When the Pd adatom on Si-terminated MnP-type PdSi(001) (ideal cut, lowest-energy termination) is calculated with r²SCAN (remark: not checked against measurements; its lowest form is 2 × Si vacancy plus 2 × Si adatom plus Pd adatom; a lower path may exist; a lower form of the defect may exist; may depend on the cell's size; this ideal face wouldn't be stable in equilibrium), the Vineyard attempt frequency (along [010]) is 48 THz and the magnitude of the saddle's imaginary frequency (along [010]) is 1.1 THz.